Computed values

Compound & Symmetry & Case & Method & Remark & Result & experiment \\
\hline
rhombohedral PtMgSr3O6 (11-20) surface & R-3c & terminated by 2 Sr, with 2 O beneath & r2SCAN & - & calculated gap at face 2.41 eV & - \\
ferrotapiolite (ferrous tantalate) & - & (0 0 1) face, terminated by half a plane of FeO2, with Ta beneath, from the bulk band edges & r2SCAN+U & - & ionization energy 5.69 eV & - \\
PtS2 & R-3m & interstitial Li, in the growth that favours it most & r2SCAN+rVV10 with HSE06 band edges & - & formation energy with Fermi level at valence band top (charge +1) -0.37 eV; formation energy with Fermi level at valence band top (charge 0) 0.99 eV; formation energy with Fermi level at valence band top (charge -1) 2.75 eV & - \\
In0.65Sc0.35TaO4 & P2/c & random substitutional alloy & r2SCAN & - & mean nearest neighbour distances (In–O) 2.17 Å; mean nearest neighbour distances (Sc–O) 2.13 Å & - \\
rhombohedral AuOF & R-3 & interstitial Li (Li_{i}) & HSE06 & further charges may be stable & transition level above valence band (+1/0) 2.48 eV; transition level below conduction band (+1/0) 0.74 eV & - \\
alpha-aluminum(III) oxide & - & N–Zn complex (NO–ZnAl) & HSE06 & the host may rearrange around N_O–Zn_Al(+3) & net spin moment (charge +3) 1 μB & - \\
tetragonal Ag4SiO4 (silver orthosilicate) & P4_2/n & (1 1 0) face, Ag-terminated, with O beneath & r2SCAN & - & tensile surface stress averaged over directions -0.8 N/m & - \\
monoclinic ScSr3P3 & P2_1/c & O replacing P (OP), Wyckoff position 4e (0.38, 0.08, 0.66), at the chemical potential limit most favorable to the defect & r2SCAN+rVV10 with HSE06 band edges & - & formation energy with Fermi level in mid gap 0.67 eV & - \\
C-type yttrium sesquioxide & - & Al–Al complex (AlY–AlY) & r2SCAN & the host may rearrange around Al_Y–Al_Y(+2) & transition level above valence band (+2/+1) 0.11 eV & - \\
CdIn4As4S & R3m & C on As's site, site 3a at 0 0 0.75 & HSE06 & - & transition level above valence band (0/-1) 0.04 eV; transition level below conduction band (0/-1) 0.44 eV & - \\
orthorhombic AuBa3 & Cmcm & - & r2SCAN+rVV10 & - & exfoliation energy 42.3 meV/Å²; exfoliation energy 268 meV/atom; layer states at Fermi level 0.74 per eV per atom; layer work function 2.59 eV; layer net moment 0.37 μB per formula unit & - \\
orthorhombic ZnPtSc & Cmcm & - & r2SCAN & - & nearest neighbours (Zn–Zn) 2.62 Å; nearest neighbours (Pt–Zn) 2.65 Å; nearest neighbours (Sc–Pt) 2.75 Å & - \\
hexagonal gallium monotelluride (0001) surface & - & Te-terminated, with Ga beneath, from the bulk band edges & r2SCAN+rVV10 & - & ionization energy 4.67 eV & GaTe (C2/m): ionisation energy 4.95 eV \\
D023 HfAl3 & I4/mmm & (114) surface, ending in HfAl3 over HfAl3 & r2SCAN & - & surface energy 1.49 J/m2 & - \\
Cd2BeO3 & Cmc21 & Li on Cd's site & r2SCAN with HSE06 band edges & - & unpaired electrons (charge +1) 0.00; unpaired electrons (charge 0) 1; unpaired electrons (charge -1) 0.00 & - \\
orthorhombic TaZn2N3 & Cmc2_1 & N monovacancy (VN), 8b (0.16, 0.17, 0.38), μ_i set by the competing phases the host would decompose into & r2SCAN with HSE06 band edges & - & formation energy with Fermi level at valence band top (charge -3) 12.87 eV & - \\
cubic Cs2GeCl6 (caesium hexachlorogermanate) & Fm-3m & F replacing Cl (FCl), optimal growth conditions for forming the defect & r2SCAN+rVV10 with HSE06 band edges & - & formation energy with Fermi level in mid gap 0.14 eV & - \\
C15 Ir2Gd (1 1 1) surface & - & terminated by half a plane of Ir, with Gd beneath & r2SCAN & - & moment within spheres of topmost atoms (Gd) 7.11 μB & - \\
calcite-type cobaltous carbonate (01-18) surface & - & O-terminated, with CoCO beneath & r2SCAN+U & - & calculated gap at face 2.76 eV & - \\
GaP (gallium monophosphide) & - & Cl hopping between interstitial positions, singly positive & r2SCAN & - & migration barrier (in all three dimensions) 1.14 eV & - \\
Ag2CdO4 & I41/a & Co on Cd's site & r2SCAN with HSE06 band edges & further charges may be stable & unpaired electrons (charge +1) 4; unpaired electrons (charge 0) 3 & - \\
Y2S3 & Pnma & (101) surface, ending in S over S and YS, from the bulk band edges & HSE06 & - & electron affinity 5.07 eV & - \\
wurtzite AlN & P63mc & Sc on Al's site next to Si on Al's site & HSE06 & - & net spin moment (charge +1) 0 μB; net spin moment (charge 0) 1 μB; net spin moment (charge -1) 0 μB & - \\
weberite-type TaY3O7 & C222_1 & Ta-on-Y antisite defect (TaY), direct coordinates 0.23 0.27 0.26, Wyckoff symbol 8c & r2SCAN with HSE06 band edges & further charges may be stable & unpaired electrons (charge +2) 0.00; unpaired electrons (charge 0) 0.00; unpaired electrons (charge -3) 1; unpaired electrons (charge -4) 0.00 & - \\